r2SCAN run on Sr₃BiO₅ (P2₁/m, no. 11) finished: net magnetization = 0.00 μ_B/atom
r2SCAN run on Sr₂PbTiO₆ (P2₁/c, no. 14) finished: net magnetization = 0.00 μ_B/atom
r2SCAN run on LaCu₅Si (Cmcm, no. 63) finished: net magnetization = 0.00 μ_B/atom
r2SCAN run on Sc₂WMn₆ (I4₁/amd, no. 141) finished: net magnetization = 0.00 μ_B/atom
r2SCAN+rVV10 run on YPtTiTe₅ (P4/nmm, no. 129) finished: net magnetization = 0.00 μ_B/atom
r2SCAN run on ThZr₃Ni₂ (Fmm2, no. 42) finished: net magnetization = 0.00 μ_B/atom
r2SCAN run on Sc₆MnNi (Fm3̄m, no. 225) finished: net magnetization = 0.07 μ_B/atom
r2SCAN run on Ba₂HfReN₅ (Pbcn, no. 60) finished: net magnetization = 0.00 μ_B/atom
r2SCAN run on LiCa₂Mn₂P₃ (Cmcm, no. 63) finished: net magnetization = 0.00 μ_B/atom
r2SCAN+rVV10 run on rock-salt MgSe (Fm-3m) finished: net magnetization = 0.00 μ_B/atom
r2SCAN run on Ba3RhSe5 (P21/c) finished: net magnetization = 0.00 μ_B/atom
r2SCAN run on ZnAlGeN₃ (Pna2₁, no. 33) finished: net magnetization = 0.00 μ_B/atom